Simulation summary

ωB97M-V/SMD//B3LYP-D4 run on second transition state in the aqueous cleavage of the In-O bond of In(OH)2(H2O)-OSi(OH)3 (a cluster model of a silicate of In) by F⁻, 3 further explicit waters, etchant at 1 mol/L, a path on which the metal first binds the new group; at this point: 2 H transfers finished: Wiberg bond order between the central In and the leaving O = 0.30, net atomic charge of the indium centre from intrinsic atomic orbitals = 1.59 e, q_IAO(leaving O) = -1.01 e